DFT results

Crystal; Symmetry; lab value; Method; Heat of formation [eV atom⁻¹]
ThB6; Pm-3m; formation enthalpy -66 kcal/mol (cubic, D2_1 type, 298 K); r2SCAN; -0.53
LuHBr; R-3m; -; PBE; -1.17